First-principles data

SrZrO3 (SZO) (Amm2) by MS2 (remark: doubtful: it includes the strain energy of another functional's geometry) -> formation energy -3.45 eV per atom [observed: SrZrO3 (Pnma): formation enthalpy = -422.6 kcal/mol (298 K)]
ordered Pd2Ge0.75Si0.25 (Pmm2) by MACE-MPA-0 (machine-learned potential) -> formation energy -0.45 eV per atom